| compound | symmetry | functional | modulus of rigidity (G) [GPa] | Young's modulus (Y) [GPa] |
|---|---|---|---|---|
| Al₂Nb₃C | P4₁32 | DFT (r2SCAN) | 124 | 308 |
| o-MnDyO₃ | - | r2SCAN+U | 80 | 208 |
| FeMnY₂O₆ | P2₁/c | DFT (r2SCAN) | 78 | 204 |
| Gd₂CaTe₄ | C2/m | r2SCAN+rVV10 | 21 | 51 |
| Ti₂CoSe₄ | C2/m | DFT (r2SCAN) | 48 | 117 |
| FeSb₃O₇ | P2₁ | DFT (r2SCAN) | 55 | 136 |
| ScTaRu2 | Fm-3m | DFT (r2SCAN) | 111 | 286 |
| BaZrTe3 | Pnma | DFT (r2SCAN) | 19 | 48 |
| Ga₂GeO₅ | P1̄ | r2SCAN+rVV10 | 87 | 221 |
| ZnLi₂GeSe₄ | Pc | DFT (r2SCAN) | 18 | 46 |
| ZnMg₂Te₃ | Cc | r2SCAN+rVV10 | 16 | 43 |
| Ca4GaSi3 | Pmm2 | DFT (r2SCAN) | 41 | 98 |
| GeAs2-type SiP₂ | - | r2SCAN+rVV10 | 19 | 45 |
| Ir₂Sr₃O₇ | P2/c | DFT (r2SCAN) | 53 | 143 |
| γ-CuI | - | r2SCAN+rVV10 | 15 | 42 |
| ZnPd₃Hf₂ | P4mm | DFT (r2SCAN) | 57 | 152 |
| TiGeO₄ | Cmmm | DFT (r2SCAN) | 134 | 338 |
| W₂ZnCuO₈ | P1̄ | DFT (r2SCAN) | 55 | 147 |
| Cr₃Y₂O₁₂ | Fddd | r2SCAN+U | 31 | 82 |
| VPbO₃ | P4mm | r2SCAN+U | 45 | 109 |
| Mg2In6Sn | P-1 | DFT (r2SCAN) | 11 | 31 |
| Ru₇B₃ | P6₃mc | DFT (r2SCAN) | 117 | 312 |
| Li3CrO4 | Pmn21 | r2SCAN+U | 35 | 89 |
| GaMg₂AgTe₄ | I4̄2m | DFT (r2SCAN) | 15 | 40 |